First-principles data

* amorphous La81Si19 oxide: r2SCAN+rVV10 (remark: a learned potential made the glass) average La Born effective charge Z* 4.04 e, average O Born effective charge Z* -2.43 e, average Si Born effective charge Z* 3.12 e
* Ge33.33S66.67 glass: r2SCAN+rVV10 (remark: a learned potential made the glass) average Ge Born effective charge Z* 2.52 e, average S Born effective charge Z* -1.26 e
* 77In2O3–23WO3 glass (mol%): r2SCAN+rVV10 (remark: a learned potential made the glass) average In Born effective charge Z* 3.35 e, average O Born effective charge Z* -2.18 e, average W Born effective charge Z* 6.06 e
* Si0.72Ca0.17B0.11O0.562N0.809 glass: r2SCAN+rVV10 (remark: a learned potential made the glass) average B Born effective charge Z* 1.94 e, average Ca Born effective charge Z* 2.44 e, average N Born effective charge Z* -2.24 e, average O Born effective charge Z* -1.92 e, average Si Born effective charge Z* 3.15 e
* 80Al2O3–20P2O5 glass (mol%): r2SCAN+rVV10 (remark: a learned potential made the glass) average Al Born effective charge Z* 2.74 e, average O Born effective charge Z* -1.70 e, average P Born effective charge Z* 3.52 e
* 44.5In2O3–23.5Ga2O3–20.2SnO2–11.8HfO2 glass (mol%): r2SCAN+rVV10 (remark: a learned potential made the glass) average Ga Born effective charge Z* 2.99 e, average Hf Born effective charge Z* 4.92 e, average In Born effective charge Z* 3.30 e, average O Born effective charge Z* -2.14 e, average Sn Born effective charge Z* 4.01 e
* amorphous Si75Zr17B8 oxide: r2SCAN+rVV10 (remark: a learned potential made the glass; the cells have voids) average B Born effective charge Z* 2.32 e, average O Born effective charge Z* -1.74 e, average Si Born effective charge Z* 3.33 e, average Zr Born effective charge Z* 4.23 e
* C46H32Si22 glass (density 2.333 g/cm³): r2SCAN+rVV10 (remark: a learned potential made the glass) average C Born effective charge Z* -1.13 e, average H Born effective charge Z* -0.04 e, average Si Born effective charge Z* 2.40 e
* amorphous Sn63Zn26In11 oxide: r2SCAN+rVV10 (remark: a learned potential made the glass) average In Born effective charge Z* 3.33 e, average O Born effective charge Z* -2.08 e, average Sn Born effective charge Z* 4.06 e, average Zn Born effective charge Z* 2.22 e
* 14.8Ga2O3–14.2La2O3–71TeO2 glass (mol%): r2SCAN+rVV10 (remark: a learned potential made the glass) average Ga Born effective charge Z* 3.10 e, average La Born effective charge Z* 4.30 e, average O Born effective charge Z* -2.10 e, average Te Born effective charge Z* 3.80 e
* amorphous As37Ge24Se39: r2SCAN+rVV10 (remark: a learned potential made the glass) average As Born effective charge Z* 0.22 e, average Ge Born effective charge Z* 2.09 e, average Se Born effective charge Z* -1.52 e
* Al0.95Si0.05O1.053N0.315 glass: r2SCAN+rVV10 (remark: a learned potential made the glass) average Al Born effective charge Z* 2.71 e, average N Born effective charge Z* -2.20 e, average O Born effective charge Z* -1.93 e, average Si Born effective charge Z* 3.05 e